Calculated properties

DD-r2SCAN gives an O-site vacancy next to Si incorporated on the Ga sublattice in ZnGaInO4 (P2/m) (ordered cation arrangement, at the O site with 2 Ga and 2 Zn nearest neighbours, mean distance 1.99 Å, net magnetization 1 μB in charge state +2 and 0 μB in charge state +1, metastable structure in charge state +2) (remark: one charge is never the lowest (negative U); the pair isn't bound at some charges; such values missed their lab check) an emission linewidth at 0 K for hole capture by the +1 charge state of 0.47 eV.

HSE06 gives a native Si interstitial in 4H-SiC (M_tot = 1 μ_B at q = +1, M_tot = 0 μ_B at q = 0) (remark: a lower state was found; one charge is never the lowest (negative U); such values missed their lab check) an emission linewidth at 0 K for electron capture by the +1 charge state of 0.39 eV and an emission linewidth at 0 K for hole capture by the 0 charge state of 0.40 eV.

HSE06 predicts that a Ga-site vacancy in GaN (M_tot = 3 μ_B at q = 0, M_tot = 2 μ_B at q = -1) (remark: the spin is unsure; such values missed their lab check) has an emission linewidth at 0 K for hole capture by the -1 charge state of 0.36 eV.

HISS gives W incorporated on the Zr sublattice in monoclinic ZrO2 (P2_1/c) (M_tot = 1 μ_B at q = +1, M_tot = 2 μ_B at q = 0) (remark: such values missed their lab check) an emission linewidth at 0 K for electron capture by the +1 charge state of 0.61 eV.

HSE06 predicts that an interstitial F atom next to a single vacancy in Ge (M_tot = 1 μ_B at q = 0, M_tot = 2 μ_B at q = -1) (remark: the spin is unsure; such values missed their lab check) has an emission linewidth at 0 K for electron capture by the 0 charge state of 0.08 eV and an emission linewidth at 0 K for hole capture by the -1 charge state of 0.05 eV.

HISS predicts that a vacancy of Si in diamond cubic Si (Fd-3m) (net spin 0 μB at charge 0 and 1 μB at charge -1) (remark: the spin is unsure; a lower electronic state was found; such values missed their lab check) has an emission linewidth at 0 K for electron capture by the 0 charge state of 0.15 eV and an emission linewidth at 0 K for hole capture by the -1 charge state of 0.11 eV.

HSE06 gives vanadium incorporated on the Hf sublattice in monoclinic HfO2 (M_tot = 1 μ_B at q = 0, M_tot = 2 μ_B at q = -1) (remark: such values missed their lab check) an emission linewidth at 0 K for electron capture by the 0 charge state of 0.61 eV.

DD-r2SCAN predicts that Ga incorporated on the P sublattice in InP (M_tot = 1 μ_B at q = -1, M_tot = 0 μ_B at q = -2) (remark: such values missed their lab check) has an emission linewidth at 0 K for hole capture by the -2 charge state of 0.13 eV.

DD-r2SCAN predicts that As incorporated on the N sublattice in beta-Si3N4 (P6_3/m) (3-coordinate N site, mean N–Si bond length 1.73 Å, spin-only moments 1 μB (charge +1) and 0 μB (charge 0), charge 0 in a higher-lying local minimum) (remark: one charge is never the lowest (negative U); such values missed their lab check) has an emission linewidth at 0 K for electron capture by the +1 charge state of 0.63 eV and an emission linewidth at 0 K for hole capture by the 0 charge state of 0.59 eV.

r2SCAN predicts that substitutional Cu in diamond (C) (M_tot = 3 μ_B at q = 0, M_tot = 2 μ_B at q = -1) (remark: such values missed their lab check) has an emission linewidth at 0 K for hole capture by the -1 charge state of 0.22 eV.

HSE06 predicts that an interstitial F atom next to a Si-site vacancy in zincblende SiGe (F-43m) (ordered-alloy cell, N↑ − N↓ equivalent to 2 μB with defect charge -1 and 1 μB with defect charge -2) (remark: the same atoms are lower as another defect; the spin is unsure; such values missed their lab check) has an emission linewidth at 0 K for hole capture by the -2 charge state of 0.11 eV.

DD-r2SCAN predicts that Sn incorporated on the Si sublattice next to Mg incorporated on the Si sublattice in alpha-quartz SiO2 (P3_221) (net spin moment: 2 μB for charge +2, 1 μB for charge +1, metastable defect configuration for charge +1) (remark: it has rearranged away from the named sites; the same atoms are lower as another defect; such values missed their lab check) has an emission linewidth at 0 K for electron capture by the +2 charge state of 0.71 eV.

HISS predicts that P incorporated on the Al sublattice in α-Al2O3 (M_tot = 1 μ_B at q = +1, M_tot = 0 μ_B at q = 0) (remark: one charge is never the lowest (negative U); such values missed their lab check) has an emission linewidth at 0 K for electron capture by the +1 charge state of 0.93 eV and an emission linewidth at 0 K for hole capture by the 0 charge state of 0.83 eV.

HSE06 gives W incorporated on the Hf sublattice in ZrHfO4 (Pc) (M_tot = 0 μ_B at q = +2, M_tot = 1 μ_B at q = +1) (remark: such values missed their lab check) an emission linewidth at 0 K for electron capture by the +2 charge state of 0.52 eV.

DD-r2SCAN gives O on P's site in zinc-blende GaP (F-43m) (net spin 0 μB at charge +1 and 1 μB at charge 0) (remark: this level is far from its measurements; such values missed their lab check) an emission linewidth at 0 K for electron capture by the +1 charge state of 0.14 eV and an emission linewidth at 0 K for hole capture by the 0 charge state of 0.22 eV.

HSE06 gives Sn incorporated on the Zn sublattice in zincblende ZnS (F-43m) (M_tot = 1 μ_B at q = +1, M_tot = 0 μ_B at q = 0) (remark: such values missed their lab check) an emission linewidth at 0 K for electron capture by the +1 charge state of 0.21 eV and an emission linewidth at 0 K for hole capture by the 0 charge state of 0.24 eV.

HSE06 predicts that an interstitial Ir atom in GaAs (net spin moment: 2 μB for charge +1, 1 μB for charge 0, metastable defect configuration for charge +1) (remark: the spin is unsure; such values missed their lab check) has an emission linewidth at 0 K for electron capture by the +1 charge state of 0.08 eV.

DD-r2SCAN predicts that an interstitial H atom in hexagonal La2O3 (net spin moment: 1 μB for charge 0, 0 μB for charge -1, metastable defect configuration for charge 0) (remark: one charge is never the lowest (negative U); the host also self-traps holes; such values missed their lab check) has an emission linewidth at 0 K for hole capture by the -1 charge state of 0.48 eV.

DD-r2SCAN gives an interstitial C atom in AlN (net spin moment: 1 μB for charge -1, 0 μB for charge -2, metastable defect configuration for charge -2) (remark: such values missed their lab check) an emission linewidth at 0 K for hole capture by the -2 charge state of 0.58 eV.

DD-r2SCAN predicts that Li incorporated on the Ga sublattice in monoclinic Ga2O3 (4-coordinate Ga site, mean Ga–O bond length 1.84 Å, spin-only moments 1 μB (charge -1) and 0 μB (charge -2), charge -2 in a higher-lying local minimum) (remark: the host also self-traps holes; such values missed their lab check) has an emission linewidth at 0 K for hole capture by the -2 charge state of 0.53 eV.